At the DFT-r2SCAN level, tetragonal yttrium tin arsenide (YSn4As5) in No. 87 shows a volume of 24.3 Å³ per atom.
At the DFT-r2SCAN level, tetragonal LaRuGeO in No. 129 shows a volume of 18.6 Å³ per atom.